Calculated properties

AM05 predicts that cubic Ba6 F1 In2 N1 in Fm-3m (-1.2% uniaxial strain along [001]) has an electronic DOS in a window of about ±0.2 eV centered on the Fermi energy of 0.886 states/eV per atom. r2SCAN+rVV10 gives hexagonal Br2 Mo1 P2 V1 in P-6m2 (on the lattice of MoVP2Cl2) an electronic DOS in a window of about ±0.2 eV centered on the Fermi energy of 0.869 states/eV per atom.